DFT results

We ran DFT-r2SCAN on cleavage on the (111) plane of CuAu in P4/mmm (L10 structure, cut between atomic planes 2.23 Å apart, with Cu and Au outermost on both sides) (remark: not checked against measurements) and found that its relaxed W_sep (1×1 cell, total for the two surfaces) is 2.23 J m⁻², its unrelaxed work of separation (both surfaces combined) is 2.27 J m⁻², its maximum traction under rigid separation is 16.3 GPa, its separation δ at maximum traction is 0.45 Å and its rigid W_sep per broken bond is 0.31 eV.
We ran RPBE on rescaled r²SCAN geometries on cleavage fracture on a (100) plane decorated with Mg_Mo substitutional defects in molybdenum in #229 (2.52 Mg atoms/nm² (1 per 4 primitive surface cells), charge-neutral supercell, cleaved between atomic layers 1.58 Å apart) (remark: not checked against measurements; may be of another magnetic state) and found that its relaxed work of separation W_sep (both surfaces combined) is 5.09 J m⁻².